* OsRh5P3 (space group #119): DFT (r2SCAN) density 10.52 g/cm³, energy above competing phases 75 meV/atom, cohesive energy 5.73 eV/atom, states at Fermi level 0.44 per eV per atom
* CsNbF6 (cesium hexafluoroniobate) (space group #148): DFT (r2SCAN) density 3.90 g/cm³, energy above competing phases -39 meV/atom, cohesive energy 4.95 eV/atom
* Ti4Co2Ga16H (space group #107), no spin: DFT (r2SCAN) density 7.07 g/cm³, cohesive energy 3.57 eV/atom, states at Fermi level 0.343 per eV per atom
* Hf3B6H (space group #146), no spin: DFT (r2SCAN) density 10.92 g/cm³, states at Fermi level 0.18 per eV per atom